Task: estimate the r2SCAN meta-GGA result for oxygen vacancy in amorphous In–Zn–O (In:Zn = 5:1) (174-atom supercell, sample 7) (remark: a learned potential made the glass; not checked against measurements; the highest saddle's energy is only estimated; corrected for the glass's own relaxation).
Answer: long-range migration barrier from the deepest site (charge +2) 0.93 eV

Task: estimate the DD-PBE0 result for interstitial H in amorphous In-Ga-Zn oxide (In:Ga:Zn = 2:3:1) (174-atom sample no. 8) (remark: a learned potential made the glass; the activation energy is too high, to judge by measurements; the highest saddle's energy is only estimated).
Answer: long-range migration barrier from the deepest site (charge +1) 1.42 eV

Task: estimate the DD-PBE0 result for interstitial H in amorphous Ga-Zn oxide (Ga:Zn = 1:5) (mean over samples) (remark: a learned potential made the glass; the activation energy is too high, to judge by measurements).
Answer: long-range migration barrier from the deepest site (charge +1) 1.32 eV

Q: What does HISS give for interstitial H in amorphous In-Ga-Zn oxide (In:Ga:Zn = 4:2:3) (168-atom sample no. 5) (remark: a learned potential made the glass; the activation energy is too high, to judge by measurements; the highest saddle's energy is only estimated)?
A: The long-range migration barrier from the deepest site (charge +1) is 1.58 eV.

Q: What does DD-PBE0 give for an O vacancy in amorphous In-Ga oxide (In:Ga = 1:5) (180-atom sample no. 3) (remark: a learned potential made the glass; not checked against measurements; corrected for the glass's own relaxation)?
A: The long-range migration barrier from the deepest site (charge +2) is 1.90 eV.

Task: estimate the HSE06 (relaxed in HSE06) result for interstitial hydrogen in amorphous indium zinc oxide (In:Zn = 1:2) (156-atom supercell, sample 7) (remark: a learned potential made the glass; the activation energy is too high, to judge by measurements; a lower path may be missing).
Answer: long-range migration barrier from the deepest site (charge +1) 1.31 eV

Q: What does HISS give for an O vacancy in amorphous InGaZnO4 (cooled at 3 K/ps) (168-atom sample no. 2) (remark: a learned potential made the glass; not checked against measurements; corrected for the glass's own relaxation)?
A: The long-range migration barrier from the deepest site (charge +2) is 1.90 eV.

Task: estimate the DD-PBE0 result for oxygen vacancy in amorphous indium–gallium–zinc oxide (In:Ga:Zn atomic ratio 4:1:1) (174-atom supercell, sample 5) (remark: a learned potential made the glass; not checked against measurements; the highest saddle's energy is only estimated; a lower path may be missing).
Answer: long-range migration barrier from the deepest site (charge +2) 1.66 eV

Q: What does HSE06 hybrid DFT give for missing oxygen atom in the amorphous Ga2O3 network (180-atom supercell, sample 8) (remark: a learned potential made the glass; not checked against measurements)?
A: The long-range migration barrier from the deepest site (charge +2) is 1.36 eV.

Q: What does r2SCAN meta-GGA give for interstitial hydrogen in amorphous indium gallium zinc oxide (In:Ga:Zn = 3:2:1) (174-atom supercell, sample 7) (remark: a learned potential made the glass; the activation energy is too high, to judge by measurements)?
A: The long-range migration barrier from the deepest site (charge +1) is 1.40 eV.

Task: estimate the DD-PBE0 result for oxygen vacancy in amorphous In–Ga–O (In:Ga = 1:1) (180-atom supercell, sample 6) (remark: a learned potential made the glass; not checked against measurements).
Answer: long-range migration barrier from the deepest site (charge +2) 1.53 eV

Q: What does HSE06 (relaxed in HSE06) give for interstitial H in amorphous In-Ga oxide (In:Ga = 3:1) (180-atom sample no. 3) (remark: a learned potential made the glass; the activation energy is too high, to judge by measurements)?
A: The long-range migration barrier from the deepest site (charge +1) is 1.27 eV.

Task: estimate the HSE06 hybrid DFT result for interstitial hydrogen in amorphous indium gallium zinc oxide (In:Ga:Zn = 1:3:2) (168-atom supercell, sample 8) (remark: a learned potential made the glass; the activation energy is too high, to judge by measurements).
Answer: long-range migration barrier from the deepest site (charge +1) 1.24 eV

Q: What does r2SCAN meta-GGA give for oxygen vacancy in amorphous Ga–Zn–O (Ga:Zn = 5:1) (174-atom supercell, sample 6) (remark: a learned potential made the glass; not checked against measurements)?
A: The long-range migration barrier from the deepest site (charge +2) is 1.84 eV.

Task: estimate the DD-PBE0 result for an O vacancy in amorphous In-Ga-Zn oxide (In:Ga:Zn = 2:1:3) (162-atom sample no. 4) (remark: a learned potential made the glass; not checked against measurements; corrected for the glass's own relaxation).
Answer: long-range migration barrier from the deepest site (charge +2) 1.70 eV

Task: estimate the r2SCAN meta-GGA result for interstitial hydrogen in amorphous gallium zinc oxide (Ga:Zn = 1:1) (162-atom supercell, sample 3) (remark: a learned potential made the glass; the activation energy is too high, to judge by measurements).
Answer: long-range migration barrier from the deepest site (charge +1) 1.34 eV

Q: What does DD-PBE0 give for oxygen vacancy in amorphous In–Zn–O (In:Zn = 1:1) (average of all samples) (remark: a learned potential made the glass; not checked against measurements)?
A: The long-range migration barrier from the deepest site (charge +2) is 1.27 eV.

Task: estimate the HISS result for an O vacancy in amorphous In-Ga oxide (In:Ga = 1:2) (180-atom sample no. 2) (remark: a learned potential made the glass; not checked against measurements; corrected for the glass's own relaxation).
Answer: long-range migration barrier from the deepest site (charge +2) 1.81 eV

Task: estimate the HSE06 hybrid DFT result for interstitial hydrogen in amorphous indium gallium zinc oxide (In:Ga:Zn = 2:1:1) (171-atom supercell, sample 1) (remark: a learned potential made the glass; the activation energy is too high, to judge by measurements).
Answer: long-range migration barrier from the deepest site (charge +1) 1.21 eV

Task: estimate the HSE06 (relaxed in HSE06) result for missing oxygen atom in the amorphous In2O3 network (180-atom supercell, sample 4) (remark: a learned potential made the glass; not checked against measurements).
Answer: long-range migration barrier from the deepest site (charge +2) 1.19 eV

Task: estimate the r2SCAN meta-GGA result for oxygen vacancy in amorphous indium–gallium–zinc oxide (In:Ga:Zn atomic ratio 5:1:6) (162-atom supercell, sample 6) (remark: a learned potential made the glass; not checked against measurements).
Answer: long-range migration barrier from the deepest site (charge +2) 0.88 eV

Task: estimate the r2SCAN meta-GGA result for interstitial hydrogen in amorphous indium gallium zinc oxide (In:Ga:Zn = 5:1:3) (168-atom supercell, sample 2) (remark: a learned potential made the glass; the activation energy is too high, to judge by measurements).
Answer: long-range migration barrier from the deepest site (charge +1) 1.74 eV

Q: What does HISS give for interstitial H in amorphous In-Ga-Zn oxide (In:Ga:Zn = 2:2:1) (168-atom sample no. 1) (remark: a learned potential made the glass; the activation energy is too high, to judge by measurements)?
A: The long-range migration barrier from the deepest site (charge +1) is 1.50 eV.